DFT results

PET-OMat-S (machine-learned potential) run on CoCuGaAs (Pmn21) (remark: without LO-TO splitting) finished: highest-frequency Γ mode without LO–TO splitting = 270 1/cm
MACE-MPA-0 (machine-learned potential) run on B₂Fe₃Ni (Fmm2, orthorhombic) (remark: without LO-TO splitting) finished: highest-frequency Γ mode without LO–TO splitting = 496 1/cm
PET-OMat-S (machine-learned potential) run on AsBaNi₂P (I4mm, tetragonal) (remark: without LO-TO splitting) finished: highest-frequency Γ mode without LO–TO splitting = 322 1/cm
PET-OMat-S (machine-learned potential) run on GeNiPtSi (P2₁/m, monoclinic) (remark: without LO-TO splitting) finished: highest-frequency Γ mode without LO–TO splitting = 385 1/cm
PET-OMAD-S (machine-learned potential) run on Al₄CuRu (I422, tetragonal) (remark: without LO-TO splitting) finished: highest-frequency Γ mode without LO–TO splitting = 365 1/cm
GGA-PBEsol run on Hf₂NiRu (P4/mmm, tetragonal) (remark: without LO-TO splitting) finished: highest-frequency Γ mode without LO–TO splitting = 185 1/cm
MACE-MPA-0+D3(BJ) (machine-learned potential) run on CdPbTe₂ (R3m, rhombohedral) (remark: doubtful: it relaxed to a cell whose proportions differ from the given one's by over 8%; without LO-TO splitting) finished: highest-frequency Γ mode without LO–TO splitting = 160 1/cm
PET-OMat-S (machine-learned potential) run on As₄Ga₃In₂P (I4̄m2, tetragonal) (remark: without LO-TO splitting) finished: highest-frequency Γ mode without LO–TO splitting = 312 1/cm
MACE-MPA-0 (machine-learned potential) run on CoCuNi (I4mm, tetragonal) (remark: without LO-TO splitting) finished: highest-frequency Γ mode without LO–TO splitting = 233 1/cm
PET-OMAD-S (machine-learned potential) run on ScTaGa2Si2 (C2) (remark: without LO-TO splitting) finished: highest-frequency Γ mode without LO–TO splitting = 352 1/cm
GGA-PBE run on LaPdRuSn₂ (I4̄m2, tetragonal) (remark: without LO-TO splitting) finished: highest-frequency Γ mode without LO–TO splitting = 207 1/cm
PET-MAD-S 1.6 (machine-learned potential) run on MgPbSeTe (R3m) (remark: without LO-TO splitting) finished: highest-frequency Γ mode without LO–TO splitting = 204 1/cm
LDA run on Bi2SSeTe (R3m) (remark: without LO-TO splitting) finished: highest-frequency Γ mode without LO–TO splitting = 205 1/cm
SevenNet-l3i5 (machine-learned potential) run on ScV2N2Br (P-6m2) (remark: without LO-TO splitting) finished: highest-frequency Γ mode without LO–TO splitting = 439 1/cm
PET-OMat-S (machine-learned potential) run on C₃Ta₂V (P3̄m1, trigonal) (remark: without LO-TO splitting) finished: highest-frequency Γ mode without LO–TO splitting = 630 1/cm
PET-OMat-S (machine-learned potential) run on Ni₃Sb₂Sn₂ (C2/m, monoclinic) (remark: without LO-TO splitting) finished: highest-frequency Γ mode without LO–TO splitting = 229 1/cm
GGA-PBEsol run on ordered In₀.₈Ga₀.₂P (Imm2, orthorhombic) (remark: without LO-TO splitting) finished: highest-frequency Γ mode without LO–TO splitting = 350 1/cm
GGA-PBEsol run on CoFe₂Mn (P4mm, tetragonal) (remark: without LO-TO splitting) finished: highest-frequency Γ mode without LO–TO splitting = 305 1/cm
GGA-PBEsol run on C₂HfTa (P4/mmm, tetragonal) (remark: without LO-TO splitting) finished: highest-frequency Γ mode without LO–TO splitting = 643 1/cm
GGA-PBEsol run on TaNbC2 (P4/mmm) (remark: without LO-TO splitting) finished: highest-frequency Γ mode without LO–TO splitting = 612 1/cm
PET-OMat-S (machine-learned potential) run on FeCoNi2 (P4mm) (remark: without LO-TO splitting) finished: highest-frequency Γ mode without LO–TO splitting = 279 1/cm
GGA-PBE run on CHfNTi (P4/mmm, tetragonal) (remark: without LO-TO splitting) finished: highest-frequency Γ mode without LO–TO splitting = 594 1/cm
GGA-PBE run on CaGeMg (F4̄3m, cubic) (remark: without LO-TO splitting) finished: highest-frequency Γ mode without LO–TO splitting = 218 1/cm
PET-OMat-S (machine-learned potential) run on CsTlClI (P4mm) (remark: without LO-TO splitting) finished: highest-frequency Γ mode without LO–TO splitting = 115 1/cm
MACE-MPA-0+D3(BJ) (machine-learned potential) run on InSbSeTe₂ (R3m, rhombohedral) (remark: without LO-TO splitting) finished: highest-frequency Γ mode without LO–TO splitting = 182 1/cm
GGA-PBEsol run on CrN₂Zr (P4/mmm, tetragonal) (remark: without LO-TO splitting) finished: highest-frequency Γ mode without LO–TO splitting = 568 1/cm
SevenNet-l3i5+D3(BJ) (machine-learned potential) run on S₂Se₂TeZn₅ (I4̄m2, tetragonal) (remark: without LO-TO splitting) finished: highest-frequency Γ mode without LO–TO splitting = 296 1/cm
GGA-PBE run on Bi₂In₂Ni₃ (C2/m, monoclinic) (remark: without LO-TO splitting) finished: highest-frequency Γ mode without LO–TO splitting = 201 1/cm
GGA-PBEsol run on AuCu₂Ti (P4/mmm, tetragonal) (remark: without LO-TO splitting) finished: highest-frequency Γ mode without LO–TO splitting = 232 1/cm
PET-OMat-S (machine-learned potential) run on N₃NbTi₂ (Immm, orthorhombic) (remark: without LO-TO splitting) finished: highest-frequency Γ mode without LO–TO splitting = 549 1/cm
SevenNet-l3i5+D3(BJ) (machine-learned potential) run on BiSbSe₃ (R3m, rhombohedral) (remark: without LO-TO splitting) finished: highest-frequency Γ mode without LO–TO splitting = 189 1/cm
GGA-PBEsol run on Br₃Cl₃Cs₂Ti (R3m, rhombohedral) (remark: without LO-TO splitting) finished: highest-frequency Γ mode without LO–TO splitting = 319 1/cm